## glassy Fe₈₁B₁₀C₉
DFT-r2SCAN results
remark: a learned potential made the glass
harmonic lattice specific heat CV at 100 K: 0.230 J/g·K
harmonic lattice specific heat CV at 150 K: 0.331 J/g·K
harmonic lattice specific heat CV at 200 K: 0.391 J/g·K
harmonic lattice specific heat CV at 250 K: 0.429 J/g·K
harmonic lattice specific heat CV at room temperature: 0.454 J/g·K
harmonic lattice specific heat CV at 400 K: 0.482 J/g·K

## amorphous Si54K30B16 oxide
r²SCAN+rVV10 results
remark: a learned potential made the glass
harmonic lattice specific heat CV at 100 K: 0.337 J/g·K
harmonic lattice specific heat CV at 150 K: 0.472 J/g·K
harmonic lattice specific heat CV at 200 K: 0.582 J/g·K
harmonic lattice specific heat CV at 250 K: 0.673 J/g·K
harmonic lattice specific heat CV at room temperature: 0.750 J/g·K
harmonic lattice specific heat CV at 400 K: 0.867 J/g·K

## Sb₂₇S₇₃ glass
r²SCAN+rVV10 results
remark: a learned potential made the glass
harmonic lattice specific heat CV at 500 K: 0.427 J/g·K
harmonic lattice specific heat CV at 600 K: 0.432 J/g·K

## 56SiO₂–39MgO–5TiO₂ glass (mol%)
r²SCAN+rVV10 results
remark: a learned potential made the glass
harmonic lattice specific heat CV at 100 K: 0.271 J/g·K
harmonic lattice specific heat CV at 150 K: 0.441 J/g·K
harmonic lattice specific heat CV at 200 K: 0.581 J/g·K
harmonic lattice specific heat CV at 250 K: 0.693 J/g·K
harmonic lattice specific heat CV at room temperature: 0.783 J/g·K
harmonic lattice specific heat CV at 400 K: 0.913 J/g·K

## amorphous W50N39Si11
DFT-r2SCAN results
remark: a learned potential made the glass
harmonic lattice specific heat CV at 500 K: 0.224 J/g·K
harmonic lattice specific heat CV at 600 K: 0.231 J/g·K

## Ge₂₉As₂₂Sb₁₉Te₃₀ glass
r²SCAN+rVV10 results
remark: a learned potential made the glass
harmonic lattice specific heat CV at 100 K: 0.189 J/g·K
harmonic lattice specific heat CV at 150 K: 0.219 J/g·K
harmonic lattice specific heat CV at 200 K: 0.232 J/g·K
harmonic lattice specific heat CV at 250 K: 0.239 J/g·K
harmonic lattice specific heat CV at room temperature: 0.243 J/g·K
harmonic lattice specific heat CV at 400 K: 0.247 J/g·K

## amorphous Hf45Zr23Si18Al14 oxynitride with 23% N
r²SCAN+rVV10 results
remark: a learned potential made the glass
harmonic lattice specific heat CV at 100 K: 0.136 J/g·K
harmonic lattice specific heat CV at 150 K: 0.209 J/g·K
harmonic lattice specific heat CV at 200 K: 0.269 J/g·K
harmonic lattice specific heat CV at 250 K: 0.316 J/g·K
harmonic lattice specific heat CV at room temperature: 0.352 J/g·K
harmonic lattice specific heat CV at 400 K: 0.400 J/g·K

## amorphous Hf77Ti12Si11 oxide
r²SCAN+rVV10 results
remark: a learned potential made the glass
harmonic lattice specific heat CV at 100 K: 0.126 J/g·K
harmonic lattice specific heat CV at 150 K: 0.190 J/g·K
harmonic lattice specific heat CV at 200 K: 0.240 J/g·K
harmonic lattice specific heat CV at 250 K: 0.279 J/g·K
harmonic lattice specific heat CV at room temperature: 0.308 J/g·K
harmonic lattice specific heat CV at 400 K: 0.346 J/g·K